| Formula | Space group | System | Functional | Result | experimental value |
|---|---|---|---|---|---|
| Bi5SbTe9 | Cm | sheet, 2 layers | PBE0@PBE | calculated lowest direct band-gap energy E_dir 1.344 eV | - |
| In₂Al₄Ga₂As₅N₃ | Pm, monoclinic | - | DFT (r2SCAN) | density of states within about 0.4 eV of the Fermi energy 0.055 states/eV per atom; energy of mixing ΔE_mix (reference states: In₂Ga₆As₅N₃ and In₂Al₆As₅N₃, both in space group Pm) 31.49 meV atom⁻¹ | - |
| LiAl₃ | I4/mmm, tetragonal | - | PET-MAD-S 1.6 (machine-learned potential) | formation enthalpy -0.06 eV per atom | - |
| zinc-blende cadmium telluride | - | (110) surface, 6.8 Å film | hybrid DFT (HSE06) | EA 3.39 eV | CdTe (F-43m): electron affinity 4.28 eV (p-type) |
| ordered AlAs₀.₈Sb₀.₂ | R3m, rhombohedral | - | DFT (PBEsol) | c13 35.81 GPa; c33 132.6 GPa; c44 31.91 GPa; polycrystalline Poisson's ratio ν (Hill average) 0.270; calculated Vickers hardness (empirical relation) 5.518 GPa; vL (polycrystal) 5.504 km/s | - |
| HfTaNbC₃ | Imm2, orthorhombic | - | PET-OMat-S (machine-learned potential) | minimum optical phonon frequency ω_min at the Γ point (imaginary modes negative) 130.8 cm-1 | - |
| HfTi₂ZrS₈ | P2/m, monoclinic | - | PBE+D3(BJ) | energy of mixing ΔE_mix (reference states: Hf₃ZrS₈ and Ti₃ZrS₈, both in space group P2/m) 8.648 meV atom⁻¹ | - |
| Li₂CaAg₃ | P-3m1, trigonal | - | DFT (LDA) | formation enthalpy -0.22 eV per atom | - |